Ta4Rh5 [I4/mmm, No. 139], (100) surface, 4.2 Å film | r2SCAN | work function 4.46 eV
CoPtSe4 [P2/m, No. 10], nanosheet, 3 layers | r²SCAN+rVV10 | work function 5.77 eV
RuRh8 [I4/mmm, No. 139], (100) surface, 12.0 Å film | r2SCAN | work function 4.41 eV
PtPd3 [I4/mmm, No. 139], (100) surface, 5.8 Å film | mBEEF | work function 5.25 eV
Mg2YGa4 [C2/c, No. 15], (001) surface, 11.5 Å film | HSE06 | work function 3.99 eV
La3Pd6Zn2Al [P-3m1, No. 164], (10-10) surface, 14.7 Å film | HSEsol | work function 3.92 eV
TaReSi [P-62m, No. 189], (10-10) surface, 5.9 Å film | r2SCAN | work function 4.62 eV
1T-CrTe2 [P-3m1, No. 164], nanosheet, 1 layer | LDA (remark: doubtful) | work function 5.30 eV
Zr2VSe6, nanosheet | r2SCAN | work function 5.75 eV
Ta2W3Mo2, slab model of the (10-11) surface, about 11 Å thick (on the ordered crystal's own axes), with Nb for the outermost Ta | HSE06 | work function 3.81 eV
Ti2NbRu6Al3 [P-3m1, No. 164], (10-10) surface, 3.7 Å film | rev-vdW-DF2 | work function 4.44 eV
ZrAgAl [Cmcm, No. 63], (001) surface, 10.8 Å film | HSE06 | work function 3.84 eV
TiTaNb2N4 [P4mm, No. 99], (110) surface, 6.5 Å film | PBEsol | work function 3.00 eV
LaRuCo2 [R3m, No. 160], (11-20) surface, 6.2 Å film | AM05 | work function 3.01 eV
C14 ZrV2, (10-10) surface, 8.9 Å film | HSE06 | work function 3.57 eV
Pd4Sn [Fdd2, No. 43], (100) surface, 9.6 Å film | r2SCAN (remark: doubtful: the cells may differ in a second way, such as a distortion that only some of them made, so their differences needn't come from the stated change) | work function 4.93 eV
ScZr8 [I4/mmm, No. 139], (001) surface, 6.6 Å film | PBEsol | work function 3.74 eV
V4SnC2Se [P-6m2, No. 187], (11-20) surface, 7.7 Å film | PBEsol | work function 4.27 eV
Sc2CoSiGe [C2/m, No. 12], (010) surface, 7.9 Å film | r2SCAN | work function 4.12 eV
Ag9Cu [C2/m, No. 12], (110) surface, 11.2 Å film | HSE06 | work function 4.03 eV
Mn4FePtNi4 [P4mm, No. 99], (110) surface, 4.1 Å film | PBEsol | work function 4.66 eV
Sr3Au2Sn2 [C2/m, No. 12], (001) surface, 15.1 Å film | PBEsol | work function 3.32 eV
Ti4AlC2S [P-6m2, No. 187], (11-20) surface, 7.8 Å film | LDA | work function 3.62 eV
IrCoAl2 [P4/mmm, No. 123], (110) surface, 8.3 Å film | r2SCAN | work function 4.96 eV